Relaxed structures from a DFT study of randomly placed Ar atoms on Ta sites in Ta (Im-3m); 3.0 per 100 lattice sites

They can include metastable forms, forms that only their symmetry keeps from distorting, and reference structures, such as a clean host or a free molecule. Many lattices were held, and may come from another functional. Learned potentials proposed many of the starting structures, and made any amorphous part.

A periodic cell (6 Ar and 194 Ta atoms), relaxed in PBEsol with the lattice free:
200
Lattice="-3.2843 -6.561 -13.1209 3.2737 -13.1228 6.5633 -14.77 -1.6498 4.9227" pbc="T T T"
Ta -3.287 -6.564 -13.103
Ta -4.929 -8.205 -11.465
Ta -6.545 -9.86 -9.842
Ta -3.285 -9.846 -9.841
Ta -6.561 -6.576 -9.844
Ta -3.286 -6.57 -9.833
Ta -1.667 -14.771 -8.203
Ta -8.204 -11.519 -8.236
Ta -4.928 -11.492 -8.198
Ta -1.64 -11.488 -8.189
Ta -8.209 -8.221 -8.184
Ta -4.903 -8.206 -8.209
Ta -1.638 -8.212 -8.182
Ta -4.94 -4.93 -8.204
Ta -14.824 -8.241 -8.142
Ta -11.457 -8.192 -8.07
Ta -6.569 -16.401 -6.554
Ta -3.3 -16.415 -6.554
Ta -13.146 -13.145 -6.583
Ta -6.586 -13.147 -6.569
Ta -3.299 -13.147 -6.572
Ta -16.41 -9.868 -6.564
Ta -9.931 -9.873 -6.627
Ta -6.485 -9.835 -6.626
Ta -3.275 -9.842 -6.555
Ta -13.146 -6.66 -6.56
Ta -6.555 -6.58 -6.562
Ta -3.281 -6.557 -6.556
Ta -9.845 -13.144 -6.544
Ta -13.149 -9.879 -6.5
Ta -9.836 -6.559 -6.548
Ta -4.95 -18.054 -4.915
Ta -1.65 -18.057 -4.925
Ta -8.245 -17.995 -4.89
Ta -14.786 -14.782 -4.922
Ta -11.493 -14.753 -4.916
Ta -8.218 -14.808 -4.908
Ta -4.953 -14.763 -4.921
Ta -1.668 -14.771 -4.934
Ta -14.784 -11.511 -4.916
Ta -11.572 -11.532 -4.912
Ta -4.857 -11.512 -4.93
Ta -1.642 -11.504 -4.923
Ar -8.184 -10.879 -4.873
Ta -14.807 -8.222 -4.903
Ta -11.486 -8.237 -4.908
Ta -4.907 -8.212 -4.919
Ta -1.663 -8.223 -4.925
Ta -8.194 -8.133 -4.917
Ta -8.211 -4.946 -4.93
Ta -4.933 -4.92 -4.929
Ta -1.627 -4.912 -4.926
Ta -13.146 -16.414 -3.281
Ta -9.867 -16.396 -3.309
Ta -6.576 -16.401 -3.26
Ta -3.303 -16.414 -3.297
Ta -0.02 -16.416 -3.286
Ta -9.862 -13.165 -3.261
Ta -3.284 -13.153 -3.283
Ta -13.154 -13.148 -3.27
Ta -6.588 -13.146 -3.286
Ta -0.02 -13.126 -3.282
Ta -13.149 -9.867 -3.256
Ta -0.015 -9.862 -3.28
Ta -3.269 -9.842 -3.273
Ta -16.431 -6.591 -3.272
Ta -13.126 -6.579 -3.302
Ta -9.832 -6.597 -3.273
Ta -6.568 -6.568 -3.289
Ta -3.301 -6.557 -3.289
Ta -6.563 -3.304 -3.288
Ta -3.298 -3.278 -3.299
Ta -6.564 -19.634 -3.207
Ta -9.887 -19.519 -3.231
Ta -9.937 -9.851 -3.21
Ta -6.498 -9.836 -3.2
Ta -14.792 -18.068 -1.653
Ta -11.517 -18.046 -1.655
Ta -14.785 -14.776 -1.655
Ta -11.503 -14.767 -1.662
Ta -4.934 -14.76 -1.654
Ta -1.646 -14.792 -1.666
Ta -8.21 -14.74 -1.669
Ta -4.944 -11.494 -1.714
Ta -1.625 -8.197 -1.656
Ta -4.938 -4.941 -1.671
Ta -4.921 -18.055 -1.644
Ta -8.195 -18.037 -1.645
Ta -14.783 -11.506 -1.629
Ta -11.508 -11.501 -1.641
Ta -8.205 -11.503 -1.551
Ta -1.653 -11.506 -1.645
Ta -14.772 -8.222 -1.64
Ta -11.505 -8.217 -1.621
Ta -8.219 -8.231 -1.63
Ta -4.923 -8.203 -1.615
Ta -14.78 -4.925 -1.645
Ta -11.488 -4.935 -1.646
Ta -8.21 -4.936 -1.642
Ta -1.744 -4.92 -1.637
Ta -1.649 -1.647 -1.644
Ta -3.269 -13.202 -0.079
Ta -3.26 -9.77 -0.087
Ta -13.118 -6.578 -0.057
Ta -6.551 -3.389 -0.065
Ta -9.895 -3.313 -0.104
Ta -13.151 -19.697 0.008
Ta -13.213 -16.425 -0.033
Ta -6.514 -16.396 -0.019
Ta -3.285 -16.419 -0.027
Ta -0.013 -16.404 0.003
Ta -13.146 -13.147 -0.008
Ta -9.867 -13.075 -0.012
Ta -6.592 -13.135 -0.006
Ta 0.001 -13.144 -0.004
Ta -13.138 -9.85 0.018
Ta 0.002 -9.859 0.006
Ta -9.871 -9.829 0.005
Ta -6.583 -9.844 0.019
Ta -9.867 -6.578 0.015
Ta -6.584 -6.577 -0.008
Ta -3.295 -6.565 -0.005
Ta -3.29 -3.286 -0.011
Ta -0.015 -6.646 0.095
Ta -0.009 -3.223 0.082
Ar -9.864 -16.412 0.621
Ar -7.582 -1.634 1.497
Ta -4.946 -14.839 1.624
Ta -1.663 -14.776 1.641
Ta 1.619 -14.75 1.623
Ta -11.58 -14.698 1.647
Ta -11.517 -11.489 1.646
Ar -4.307 -11.479 1.627
Ta -1.55 -11.498 1.639
Ta -14.799 -8.294 1.574
Ta -11.487 -8.217 1.65
Ta -8.202 -8.236 1.644
Ta -4.95 -8.141 1.64
Ta -8.236 -5.038 1.65
Ta -14.804 -4.867 1.554
Ta -11.456 -4.947 1.6
Ta -4.935 -4.938 1.621
Ta -1.63 -4.92 1.632
Ta -4.815 -1.654 1.637
Ta -11.574 -18.142 1.653
Ta -8.141 -18.13 1.656
Ta -8.125 -14.667 1.654
Ta -8.273 -11.481 1.659
Ta -1.661 -8.221 1.654
Ar -9.629 -2.569 3.05
Ta -13.142 -16.415 3.262
Ta -6.598 -16.416 3.261
Ta -13.154 -13.136 3.293
Ta -9.859 -13.133 3.276
Ta -6.575 -13.102 3.291
Ta -0.001 -13.138 3.285
Ta -13.126 -9.938 3.289
Ta -9.869 -9.851 3.301
Ta -6.593 -9.855 3.294
Ta -3.274 -9.771 3.35
Ta -0.006 -9.849 3.292
Ar -13.75 -6.553 3.264
Ta -9.804 -6.624 3.277
Ta -6.572 -6.589 3.302
Ta -3.281 -6.569 3.281
Ta -0.01 -6.572 3.27
Ta -13.173 -3.249 3.281
Ta -9.864 -16.409 3.357
Ta -3.291 -13.201 3.353
Ta -6.454 -3.372 3.366
Ta -4.969 -14.774 4.846
Ta -11.5 -14.779 4.911
Ta -8.233 -14.765 4.924
Ta -1.656 -14.79 4.927
Ta -11.491 -11.502 4.934
Ta -8.217 -11.49 4.911
Ta -1.651 -11.467 4.904
Ta 1.63 -11.497 4.929
Ta -11.484 -8.205 4.916
Ta -8.208 -8.219 4.941
Ta -4.939 -8.216 4.929
Ta -1.644 -8.189 4.937
Ta -8.227 -4.961 4.936
Ta -11.437 -4.924 4.922
Ta -4.956 -11.496 5.002
Ta -9.882 -13.113 6.547
Ta -3.255 -13.05 6.48
Ta -6.603 -9.844 6.549
Ta -9.858 -16.427 6.565
Ta -13.12 -13.153 6.577
Ta -6.637 -13.127 6.555
Ta -0.006 -13.126 6.555
Ta -13.128 -9.861 6.563
Ta -9.856 -9.847 6.572
Ta -13.112 -6.572 6.614
Ta -8.341 -14.755 8.149
Ta -11.498 -14.774 8.2
Ta -11.503 -11.495 8.212
Ta -8.234 -11.482 8.203
Ta -9.858 -13.138 9.854

A periodic cell (6 Ar and 194 Ta atoms), relaxed in PBEsol with the lattice free:
200
Lattice="-0.005 -6.5455 -13.106 -13.1283 -6.5515 3.2746 -6.583 13.1286 -6.5741" pbc="T T T"
Ta -8.222 4.931 -18.032
Ta -6.601 3.228 -16.398
Ta -13.149 3.293 -16.404
Ta -9.855 3.302 -16.398
Ar -6.56 7.229 -16.364
Ta -18.002 1.667 -14.858
Ta -14.784 -1.644 -14.781
Ta -11.509 -1.609 -14.758
Ta -8.272 -1.633 -14.765
Ar -4.303 -1.605 -14.78
Ta -11.493 1.646 -14.78
Ta -8.231 1.629 -14.766
Ta -14.78 1.657 -14.775
Ta -11.508 4.914 -14.759
Ta -8.221 4.916 -14.78
Ta -4.957 4.925 -14.768
Ta -18.111 -1.596 -14.72
Ta -4.971 1.724 -14.746
Ta -9.857 -3.29 -13.167
Ta -3.285 -6.561 -13.097
Ta -9.86 -6.522 -13.095
Ta -6.602 -6.543 -13.098
Ta -13.131 -3.261 -13.104
Ta -6.599 -3.272 -13.097
Ta -3.308 -3.326 -13.05
Ta -16.457 -3.229 -13.119
Ta -16.34 0.004 -13.133
Ta -13.155 0.026 -13.145
Ta -9.873 0.004 -13.108
Ta -6.588 0.007 -13.135
Ta -16.431 3.281 -13.136
Ta -13.136 3.292 -13.132
Ta -9.86 3.288 -13.13
Ta -6.599 3.308 -13.118
Ta -9.859 6.56 -13.139
Ta -6.588 9.825 -13.131
Ta -3.297 0.08 -13.029
Ta -6.597 6.549 -13.043
Ta -14.677 -8.183 -11.467
Ta -11.506 -8.183 -11.482
Ta -8.213 -8.194 -11.472
Ta -4.932 -8.199 -11.476
Ta -14.8 -4.911 -11.483
Ta -11.507 -4.936 -11.474
Ta -8.221 -4.927 -11.468
Ta -4.945 -4.917 -11.486
Ta -1.708 -4.932 -11.533
Ta -14.8 -1.625 -11.484
Ta -11.565 -1.596 -11.541
Ta -8.142 -1.608 -11.532
Ta -1.662 -1.634 -11.476
Ta -4.973 1.649 -11.457
Ta -14.785 1.664 -11.482
Ta -11.509 1.658 -11.499
Ta -8.22 1.663 -11.526
Ta -14.806 4.927 -11.503
Ta -8.225 4.919 -11.479
Ta -4.94 4.908 -11.472
Ta -11.515 4.95 -11.498
Ta -8.244 8.215 -11.482
Ta -4.949 -1.629 -11.404
Ta -17.986 1.668 -11.412
Ta -9.858 3.292 -9.969
Ar -9.913 -2.752 -9.888
Ta -16.452 -0.006 -9.852
Ta -13.145 -0.015 -9.863
Ta -13.154 3.313 -9.856
Ta -3.304 3.293 -9.854
Ta -13.2 6.607 -9.862
Ta -6.562 6.575 -9.861
Ta -13.133 -9.842 -9.838
Ta -9.831 -9.837 -9.847
Ta -9.855 -6.632 -9.833
Ta -6.593 -6.553 -9.829
Ta -3.368 -6.577 -9.825
Ta -13.129 -6.533 -9.835
Ta -16.444 -3.266 -9.836
Ta -13.23 -3.286 -9.848
Ta -6.507 -3.307 -9.847
Ta -3.269 -3.31 -9.822
Ta -6.592 -0.034 -9.85
Ta -3.279 0.003 -9.844
Ta -9.871 0.171 -9.835
Ta -16.439 3.31 -9.84
Ta -6.58 3.292 -9.822
Ta -9.884 6.582 -9.842
Ta -6.59 9.85 -9.843
Ta -14.802 1.618 -8.297
Ta -11.502 -8.192 -8.193
Ta -8.207 -8.195 -8.179
Ta -11.495 -4.951 -8.212
Ta -14.782 -4.9 -8.186
Ta -8.227 -4.948 -8.206
Ta -4.93 -4.94 -8.172
Ta -8.151 -1.768 -8.171
Ta -4.928 -1.652 -8.19
Ta -14.806 -1.608 -8.178
Ta -11.582 -1.629 -8.16
Ta -1.637 -1.632 -8.194
Ta -11.666 1.606 -8.186
Ta -4.845 1.627 -8.229
Ta -18.057 1.651 -8.194
Ta -18.101 4.936 -8.225
Ta -14.814 4.93 -8.225
Ta -4.91 4.949 -8.212
Ta -11.609 5.03 -8.247
Ta -8.151 5.102 -8.221
Ta -11.527 8.234 -8.216
Ta -8.226 8.219 -8.211
Ta -5.022 8.201 -8.196
Ta -1.721 -4.917 -8.119
Ar -8.114 1.556 -7.471
Ar -9.915 3.41 -7.305
Ta -13.139 -9.73 -6.561
Ta -13.137 -6.554 -6.567
Ta -6.572 -6.57 -6.558
Ta -9.863 -6.545 -6.569
Ta -13.127 -3.292 -6.579
Ta -9.908 -0.18 -6.592
Ta -3.271 -0.021 -6.564
Ta -16.513 3.285 -6.62
Ta -13.213 3.308 -6.636
Ta -6.403 3.352 -6.568
Ta -16.447 6.58 -6.584
Ta -13.157 6.578 -6.583
Ta -9.867 9.862 -6.562
Ta -9.873 -3.31 -6.468
Ta -6.563 -3.304 -6.549
Ta -3.284 -3.284 -6.546
Ta -6.462 -0.11 -6.534
Ta -16.425 -0.001 -6.54
Ta -13.174 0.004 -6.522
Ta -3.273 3.276 -6.545
Ta -6.582 6.575 -6.544
Ta -9.883 6.663 -6.546
Ta -6.59 9.876 -6.544
Ta -11.364 1.62 -4.967
Ta -4.922 4.93 -4.966
Ta -14.783 8.215 -4.952
Ta -11.484 -8.195 -4.918
Ta -14.763 -4.922 -4.927
Ta -11.513 -4.929 -4.921
Ta -8.208 -4.933 -4.912
Ta -4.933 -4.924 -4.917
Ta -14.779 -1.699 -4.925
Ta -8.194 -1.651 -4.915
Ta -4.887 -1.683 -4.906
Ta -11.528 -1.626 -4.907
Ta -1.638 -1.647 -4.913
Ta -4.918 1.63 -4.917
Ar -14.817 2.221 -4.861
Ta -18.064 4.914 -4.942
Ta -11.526 4.91 -4.931
Ta -8.2 4.913 -4.93
Ta -14.801 5.037 -4.928
Ta -11.511 8.209 -4.92
Ta -8.228 8.212 -4.921
Ta -4.935 8.201 -4.929
Ta -8.203 1.639 -4.816
Ta -13.127 -6.556 -3.275
Ta -9.862 -6.562 -3.276
Ta -13.134 -3.262 -3.274
Ta -9.86 -3.276 -3.279
Ta -6.578 -3.279 -3.268
Ta -3.285 -3.269 -3.271
Ta -16.4 0.003 -3.285
Ta -13.121 0.007 -3.309
Ta -9.849 -0.005 -3.28
Ta -6.578 -0.01 -3.286
Ta -3.277 0 -3.291
Ta -3.268 3.197 -3.348
Ta -13.043 3.292 -3.264
Ta -9.843 3.274 -3.26
Ta -6.595 3.289 -3.29
Ta -9.86 6.533 -3.33
Ta -6.605 6.532 -3.282
Ta -16.44 6.577 -3.299
Ta -13.131 6.564 -3.301
Ta -16.518 3.326 -3.22
Ta -14.758 -4.931 -1.662
Ta -14.772 -1.617 -1.66
Ta -11.503 1.626 -1.667
Ta -11.494 -4.906 -1.629
Ta -8.231 -4.903 -1.632
Ta -1.656 -1.658 -1.636
Ta -11.492 -1.628 -1.645
Ta -8.223 -1.624 -1.642
Ta -4.953 -1.626 -1.633
Ta -8.196 1.642 -1.645
Ta -4.95 1.557 -1.641
Ta -1.668 1.649 -1.641
Ta -14.768 1.666 -1.604
Ta -16.402 0.089 -0.09
Ta -13.135 -6.553 0.002
Ta -13.13 -3.275 -0.009
Ta -9.855 -3.269 -0.006
Ta -6.576 -3.266 0
Ta -13.123 0.007 -0.019
Ta -11.481 -4.908 1.625
Ta -13.132 -6.573 3.181

A periodic cell (6 Ar and 194 Ta atoms), relaxed in PBEsol with the lattice free:
200
Lattice="0.0016 -6.5834 13.1011 -0.0016 -13.1354 -6.5346 16.4342 0.0009 0.0024" pbc="T T T"
Ta 1.631 -11.497 -4.895
Ta 8.21 -11.492 -4.903
Ta 11.531 -11.479 -4.913
Ta 14.793 -11.501 -4.89
Ta 4.891 -11.4 -4.903
Ta 0.003 -13.131 -3.253
Ta 3.271 -13.149 -3.25
Ta 13.162 -13.139 -3.272
Ta 6.437 -12.974 -3.271
Ta 9.954 -12.968 -3.266
Ta 3.259 -9.898 -3.259
Ta 9.876 -9.859 -3.264
Ta 13.167 -9.855 -3.26
Ta 0.011 -9.84 -3.267
Ta 16.352 -6.592 -3.262
Ta 6.538 -9.843 -3.249
Ta 6.555 -6.719 -3.219
Ta 9.95 -6.741 -3.237
Ta 13.145 -6.575 -3.244
Ar 8.103 -14.708 -2.443
Ta 1.642 -14.781 -1.625
Ta 14.813 -14.781 -1.616
Ta 11.675 -14.711 -1.607
Ta 1.631 -11.492 -1.617
Ta 4.917 -11.502 -1.621
Ta 11.521 -11.502 -1.615
Ta 14.812 -11.493 -1.633
Ta 8.211 -11.425 -1.601
Ta 1.627 -8.244 -1.622
Ta 4.892 -8.247 -1.598
Ta 8.208 -8.231 -1.6
Ta 11.526 -8.23 -1.604
Ta 14.792 -8.212 -1.615
Ta 1.556 -4.937 -1.58
Ta 4.974 -4.934 -1.55
Ta 11.515 -4.93 -1.606
Ta 14.779 -4.919 -1.596
Ta 4.84 -14.772 -1.539
Ta 8.209 -4.939 -1.496
Ta 0.015 -16.417 0.019
Ta 9.86 -13.163 0.001
Ta 0.005 -13.15 0.007
Ta 3.28 -13.129 0.027
Ta 6.585 -13.132 0.023
Ta 13.172 -13.122 0.033
Ta 6.571 -9.876 0.03
Ta 9.866 -9.866 0.029
Ta 13.144 -9.854 0.008
Ta 16.431 -9.86 0.02
Ta 3.284 -9.849 0.004
Ta 6.583 -6.592 0.02
Ta 9.862 -6.557 0.031
Ta 13.143 -6.578 0.02
Ta 16.431 -6.577 0.022
Ta 3.204 -3.386 -0.022
Ta 6.644 -3.336 0.036
Ta 9.851 -3.298 -0.001
Ta 13.116 -3.289 0.012
Ta 16.407 -3.284 0.02
Ta 13.149 0.001 0.001
Ta 9.855 -16.418 0.14
Ta 3.263 -6.603 0.088
Ar 4.823 -1.59 1.062
Ta 8.301 -1.621 1.501
Ta 1.652 -14.782 1.649
Ta 4.956 -14.784 1.638
Ta 11.504 -14.783 1.644
Ta 1.646 -11.507 1.643
Ta 8.225 -11.535 1.619
Ta 11.495 -11.513 1.65
Ta 14.799 -11.503 1.644
Ta 8.218 -8.235 1.647
Ta 11.501 -8.223 1.645
Ta 11.524 -4.962 1.617
Ta 14.787 -4.943 1.647
Ta 1.562 -1.654 1.649
Ta 11.523 -1.644 1.633
Ta 14.782 -1.645 1.635
Ta 8.227 -14.797 1.701
Ta 14.79 -14.79 1.659
Ta 4.934 -11.502 1.651
Ta 1.635 -8.242 1.664
Ta 4.957 -8.245 1.669
Ta 14.786 -8.219 1.658
Ta 4.914 -5.035 1.65
Ta 1.631 -4.934 1.662
Ta 8.214 -4.924 1.653
Ta 0.004 -16.422 3.289
Ta 3.298 -16.415 3.288
Ta 6.575 -16.418 3.289
Ta 9.856 -16.408 3.297
Ta 13.146 -16.411 3.293
Ta 3.299 -13.151 3.271
Ta 6.576 -13.147 3.281
Ta 9.88 -13.146 3.284
Ta 13.137 -13.143 3.283
Ta 16.43 -13.146 3.276
Ta 0.007 -9.869 3.283
Ta 3.294 -9.889 3.286
Ta 6.575 -9.879 3.295
Ta 9.863 -9.888 3.284
Ta 13.147 -9.884 3.282
Ta 9.865 -6.666 3.269
Ta 0.009 -6.594 3.284
Ta 3.274 -6.609 3.318
Ta 6.588 -6.601 3.301
Ta 13.144 -6.588 3.287
Ta 6.333 -3.4 3.268
Ta 0.026 -3.309 3.287
Ta 3.28 -3.292 3.283
Ta 13.234 -3.298 3.254
Ar 9.954 -3.384 4.023
Ta 4.942 -18.06 4.934
Ta 11.501 -18.073 4.939
Ta 14.786 -18.072 4.93
Ta 1.626 -18.04 4.905
Ta 8.223 -18.046 4.934
Ta 1.633 -14.794 4.922
Ta 4.947 -14.792 4.91
Ta 11.499 -14.78 4.926
Ta 14.797 -14.778 4.927
Ta 1.638 -11.508 4.911
Ta 4.958 -11.505 4.941
Ta 8.23 -11.506 4.879
Ta 11.503 -11.512 4.925
Ta 14.791 -11.507 4.918
Ta 4.929 -8.257 4.928
Ta 1.655 -8.244 4.921
Ta 8.218 -8.243 4.94
Ta 11.529 -8.229 4.922
Ta 14.811 -8.245 4.919
Ta 8.145 -5.08 4.927
Ta 4.922 -4.955 4.937
Ta 11.615 -5.041 4.949
Ta 1.648 -4.941 4.917
Ta 14.813 -4.948 4.923
Ta 8.225 -14.753 4.961
Ta 9.864 -9.879 6.435
Ta 3.185 -19.631 6.527
Ta 3.285 -13.173 6.469
Ta 13.163 -13.169 6.543
Ta 16.425 -9.862 6.544
Ta 6.586 -3.296 6.541
Ta 6.635 -19.66 6.556
Ta 3.273 -16.405 6.57
Ta 6.577 -16.418 6.551
Ta 9.87 -16.423 6.554
Ta 13.144 -16.429 6.571
Ta 16.429 -16.433 6.562
Ta 0.004 -13.149 6.57
Ta 6.56 -13.148 6.559
Ta 9.871 -13.133 6.573
Ta 3.283 -9.871 6.55
Ta 6.597 -9.873 6.574
Ta 13.167 -9.86 6.557
Ta 0.026 -6.578 6.563
Ta 3.283 -6.581 6.553
Ta 6.533 -6.587 6.567
Ta 9.883 -6.575 6.558
Ta 13.228 -6.574 6.559
Ta 3.28 -3.305 6.564
Ta 13.171 -3.3 6.559
Ta 1.559 -11.494 8.133
Ta 4.869 -11.519 8.107
Ta 8.209 -14.879 8.173
Ta 1.628 -14.815 8.193
Ta 4.929 -14.784 8.202
Ta 11.521 -14.792 8.196
Ta 14.8 -14.807 8.197
Ta 11.677 -11.583 8.192
Ta 14.801 -11.504 8.191
Ta 1.634 -8.213 8.198
Ta 4.927 -8.216 8.184
Ta 14.812 -8.204 8.198
Ta 8.157 -8.069 8.203
Ta 11.619 -8.109 8.162
Ta 1.66 -4.921 8.197
Ta 4.93 -4.916 8.199
Ta 8.206 -4.925 8.181
Ta 11.525 -4.922 8.191
Ta 14.811 -4.913 8.199
Ar 8.163 -11.596 8.96
Ar 9.976 -9.762 9.095
Ar 3.217 -12.637 9.844
Ta 0.012 -9.868 9.841
Ta 3.257 -9.77 9.844
Ta 6.401 -9.822 9.832
Ta 0.004 -6.566 9.834
Ta 3.279 -6.562 9.819
Ta 6.575 -6.57 9.839
Ta 13.145 -6.565 9.832
Ta 13.234 -9.854 9.866
Ta 9.869 -6.494 9.854
Ta 4.908 -8.21 11.41
Ta 1.628 -8.218 11.473
Ta 8.214 -8.238 11.49
Ta 11.528 -8.195 11.505
Ta 14.787 -8.219 11.473
Ta 9.868 -6.586 13.081
Ta 16.43 -6.581 13.089
